monoclinic In₅AlPAs₅ in Pm by GGA-PBEsol => energy of mixing from In6PAs5 and Al6PAs5 in the Pm structure 11.19 meV/atom